DFT results

| Formula | System | Functional | Remark | Infrared intensity (per cell, field normal to the surface) [km/mol] |
|---|---|---|---|---|
| α-cristobalite SiO2(101) with 4.9 NH2 per nm² | band of the bend of NH bonded to Hf and Si (one mode per cell) at the reacting site after the step N-H* + HfCl4 → N-HfCl3* + HCl, 1.6 nm² cell | rev-vdW-DF2 | not checked against measurements; one of several forms of this termination; the product may have lower forms | 86 |